Simulation summary

## amorphous InGaZnO4 quenched at 3 K/ps, O atom (bonded to 2 In and 2 Ga; 3.92 Å from the defect) at interstitial H (charge -1; as a hydroxyl; nearest metals Ga at 2.4 Å, In at 2.5 Å, In at 2.8 Å, In at 3.2 Å and Zn at 3.3 Å)
DFT-r2SCAN results
remark: not checked against measurements; a learned potential made the glass; it may ionize in a larger cell; metals trap two of the electrons, and in HSE06 such forms are almost never as stable as charge +1; includes a lasting rearrangement of the glass; without the cell's charged background, about 0.2 eV higher per unit of positive charge; with the core hole its sign may differ
initial-state O 1s binding-energy shift (relative to its element's mean in the defect-free film): 0.09 eV
initial-state O 1s binding-energy shift (relative to the same atom without the defect): 0.33 eV